PBE+D3(BJ) run on ZnPTe3 (C2/m) finished: average interlayer spacing = 6.964 Å
LDA run on Ta3N5 (Cmcm, orthorhombic), (001) face, 20.7 Å slab finished: calculated energy gap = 1.14 eV